Computed values

With LAK ΔSCF on r²SCAN geometries, we obtain for a Ti atom (bonded to 2 N at 2.07 Å, 3 O at 2.07 to 2.29 Å and 1 F at 2.22 Å; bonded to the added F; in the electrode's outer plane that the polarization points towards) at F on N's site (1.0 Å into the electrode from the electrode's outer plane that the polarization points towards) in a stack of orthorhombic Hf0.5Zr0.5O2 between TiN(111) electrodes with 5.6 more O per nm² (remark: atoms' shifts narrowly missed their lab check; one small model of the interface; the oxide has a head-to-head domain wall) a Ti 2p core-level shift (CLS) referenced to the same atom in the defect-free cell of -0.36 eV.

With LAK ΔSCF on r²SCAN geometries, we obtain for a Ti atom (bonded to 5 N at 2.05 to 2.13 Å; 2.2 Å from the defect's centre; 4.2 Å into the electrode from the electrode's outer plane against the amorphous HfO2) at an N vacancy (4.2 Å into the electrode from the electrode's outer plane against the amorphous HfO2) in a stack of a-HfO2 and a-SiO2 between two TiN(001) electrodes (+1.7 O/nm²) (remark: atoms' shifts narrowly missed their lab check; one small model of the interface; the stack has a lower, rebuilt form) a Ti 2p core-level shift (CLS) referenced to the same atom in the defect-free cell of -0.27 eV.

Calculations on Cu on Ti's site in rutile TiO2 in P42/mnm (charge -3, atom: Ti with 6 O at 1.84 to 2.05 Å, 3.5 Å from the defect) with r²SCAN ΔSCF (remark: such values missed their lab check, which had only other elements; less sure, as charge may have moved towards the hole) yield a Ti 2p core-level binding energy shift from the defect-free crystal of -0.77 eV and a core-hole screening component of the titanium 2p XPS chemical shift vs. the defect-free crystal of -0.42 eV.

With r²SCAN ΔSCF, we obtain for a Ti atom (bonded to 1 O at 1.97 Å and 5 N at 2.10 to 2.15 Å; 2.0 Å from the defect's centre; in the electrode's outer plane) at an O vacancy (2.0 Å into the amorphous ZrO2 from the electrode's outer plane) in a stack of amorphous ZrO2 between TiN(001) electrodes with 5.2 more O per nm² (remark: atoms' shifts narrowly missed their lab check; one small model of the interface; includes a wider rearrangement of the stack; atoms move off their sites; the defect has rebonded away from its first site) a Ti 2p core-level shift (CLS) referenced to the same atom in the defect-free cell of -0.14 eV.

Calculations on a Ti atom (bonded to 3 N at 2.00 to 2.14 Å and 3 O at 2.03 to 2.17 Å; bonded to the added O; in the electrode's outer plane) at interstitial O (0.9 Å outside the electrode's outer plane) in a stack of TiN(111)/monoclinic HfO2(001)/TiN(111) capacitor with r²SCAN ΔSCF (remark: atoms' shifts narrowly missed their lab check; one small model of the interface) yield a Ti 2p core-level shift (CLS) referenced to the same atom in the defect-free cell of 0.32 eV.